Computed values

Crystal, Symmetry, Theory, E_f [eV atom⁻¹]
rhombohedral MgTiN2, No. 166, DFT (r2SCAN), -1.58